Simulation summary

DD-r2SCAN run on α-quartz SiO2 (P3221), Ag on Si's site, net spin 1 μB at charge 0 and 0 μB at charge -1 finished: ΔQ (0/-1) = 12.17 amu^½ Å, maximum atomic displacement between charge states 0 and -1 = 0.86 Å
ωB97X-D3(BJ) run on reactant complex of the gas-phase reaction MoCp2 + Si(NH2)(OSiH3)3 → MoH(NHSi(OSiH3)3)Cp2, triplet; second reactant: a molecular model of an amino group on oxide; surface modeled: silicon oxynitride finished: molar entropy at 298 K and 1 bar referenced to the isolated reactants = -179.0 J/(mol K), net Hirshfeld charge on the first reactant moiety = 0.06 e, spin density summed over the first reactant's atoms = 1.97